First-principles data

Formula  Symmetry  System  experiment  Functional  Result
Pb4H6Cl10Si4  P-1, triclinic  at 3 gigapascals  -  HSE06+D3(BJ)  theoretical minimum direct energy gap 2.439 eV
Zn3CdGa2N2O4  P1  -  -  DD-r²SCANH  theoretical minimum direct energy gap 2.410 eV
AgPbOBr  P4/nmm  at 3 GPa  -  HSE06  theoretical minimum direct energy gap 1.436 eV
SnMgSSe  -  sheet, +1.5% biaxial strain in its plane  -  HSE06  theoretical minimum direct energy gap 2.249 eV
SrSnZr2O6  R3  at 4 GPa  -  DD-r²SCANH  theoretical minimum direct energy gap 4.628 eV
CdAl2O4  P-42m, tetragonal  lattice parameters set to CdGa2O4 values  -  r²SCAN  theoretical minimum direct energy gap 2.652 eV
CsKH2I4  I422, tetragonal  -  -  HSE06  theoretical minimum direct energy gap 4.649 eV; direction-averaged hole mass mh (harmonic mean) 0.921 m₀
Al2Se3  Pna21, orthorhombic  -  Al2Se3 (wurtzite, P63mc): band gap = 3.1 eV (298 K)  HSE06  theoretical minimum direct energy gap 1.875 eV
Ag2HgSiSe3Te  Cm, monoclinic  under biaxial strain of -0.75% in the (010) plane  -  HSE12s  theoretical minimum direct energy gap 1.005 eV
CS2  Pna21, orthorhombic  at 1.5 gigapascals  -  PBEsol+D3(BJ)  theoretical minimum direct energy gap 2.831 eV
HgZn5S4Te2  R3, rhombohedral  -  -  HSE06  theoretical minimum direct energy gap 1.635 eV
Rb2LiPF6  Fm-3m  -  -  HSE06  theoretical minimum direct energy gap 5.651 eV
C17H22B10  P-1, triclinic  -  -  LDA  theoretical minimum direct energy gap 2.107 eV
KNaBeGeI6  R3, rhombohedral  -  -  HSE06  theoretical minimum direct energy gap 3.948 eV; direction-averaged hole mass mh (harmonic mean) 2.260 m₀
Mg3Hg2S5  I-4m2  -  -  mTASK  theoretical minimum direct energy gap 2.162 eV
PtN2O2  R-3m, rhombohedral  -  -  DD-PBE0  theoretical minimum direct energy gap 4.100 eV; median energy of optical transitions 7.401 eV
Ba4Ga6O12S  I-43m, cubic  lattice parameters set to Sr4Ga6O12S values  -  HSE06  theoretical minimum direct energy gap 3.719 eV; median energy of optical transitions 10.58 eV
In7GaSe4S4  P3m1, trigonal  -0.75% uniaxial strain parallel to [0001]  -  HSE06+D3  theoretical minimum direct energy gap 1.412 eV
Bi2S3  P31c, trigonal  under biaxial strain of -0.8% in the (0001) plane  Bi2S3 (Pnma): smallest direct gap = 1.7 eV (electrodeposited film)  HSE06  theoretical minimum direct energy gap 1.774 eV; energy difference ΔE with respect to the unstrained lattice 0.661 meV/atom; mean in-plane normal stress in the tension-positive convention -0.434 GPa
GaB4AsSb4  Cm, monoclinic  under biaxial strain of -1.2% in the (001) plane  -  HSE06  theoretical minimum direct energy gap 0.701 eV
PbCd2SeTe2  P3m1, trigonal  -  -  HSE06  theoretical minimum direct energy gap 1.095 eV; direction-averaged hole mass mh (harmonic mean) 0.361 m₀
PNO2F6  C2/m  -1% biaxial strain in the (001) plane  -  r²SCAN  theoretical minimum direct energy gap 4.016 eV
C7H3ClN2O2  P-1, triclinic  at 1.5 gigapascals  -  HSE06+D3(BJ)  theoretical minimum direct energy gap 3.885 eV
2H-LiTaS2  -  -1.5% uniaxial strain parallel to [1-100]  -  HSE06@PBE  theoretical minimum direct energy gap 2.066 eV